Computed values

Within r²SCAN+rVV10, Ru(EtCp)2 adsorbed on bare θ-TaN(0001), ending in Ta (molecular adsorption, coverage 1.12 nm⁻²) (remark: the program warned about an electronic state; partly dissociated, with a bond stretched by over 18%; the surface is metastable, as it has a lower form) is found to have a maximum adsorption-induced Ru–C bond length change of 2.382 Å, a largest change in C-C bond length on adsorption of 0.140 Å and a maximum adsorption-induced C–H bond length change of 0.043 Å.